rhombohedral C1 Cr2 Zn1(11-20) surface [R-3m, #166], thickness t = 5.6 Å
functional: DFT (r2SCAN)
surface energy γ: 1.80 J/m2

Sc2Te3 [C2/m], (010) surface, 12.2 Å film
functional: PET-MAD-S 1.6 (machine-learned potential)
surface energy γ: 0.35 J/m2

CaMgGe [Pnma], (001) surface, 4.1 Å film
functional: MS-B86bl
remark: doubtful: it includes the strain energy of another functional's geometry
surface energy γ: 0.72 J/m2

monoclinic P3 W2(100) surface [C2/m, #12], thickness t = 10.4 Å
functional: DFT (LDA)
remark: doubtful: it includes the strain energy of another functional's geometry
surface energy γ: 1.35 J/m2

MnFeSn4 [I422], (100) surface, 6.5 Å film
functional: hybrid DFT (HSE06)
remark: doubtful: it includes the strain energy of another functional's geometry
surface energy γ: 0.91 J/m2

K3Na3Bi2 [P3m1], (11-20) surface, 11.3 Å film
functional: DFT (PBEsol)
surface energy γ: 0.29 J/m2

MgRh2Bi4 [R-3m], (10-11) surface, 3.9 Å film
functional: DFT (r2SCAN)
surface energy γ: 0.54 J/m2

tetragonal Mo4 V5(110) surface [I4/mmm, #139], thickness t = 12.9 Å
functional: MACE-MPA-0 (machine-learned potential)
surface energy γ: 2.79 J/m2